Calculated properties

MnPdGa4(100) surface in I4/mmm
functional: r²SCAN
work function φ: 3.92 eV

MnCo2As(100) surface in Fm-3m
functional: r²SCAN
work function φ: 4.86 eV

Li2SrIn2Ge2 in R-3m
functional: r²SCAN
V/N: 22.1 Å³ per atom

Y4CoSi2 in Pm
functional: r²SCAN
V/N: 23.2 Å³ per atom